Calculated properties

DFT (PBE) gives ordered In$_{0.5}$Al$_{0.5}$As$_{0.5}$Sb$_{0.5}$(11-20) [R3m] (8.7 Å thick film) a conduction band minimum below the vacuum level of 3.98 eV.

WC gives ordered ZnS$_{0.5}$Se$_{0.5}$(11-20) [R3m] (7.9 Å thick film) a conduction band minimum below the vacuum level of 3.87 eV.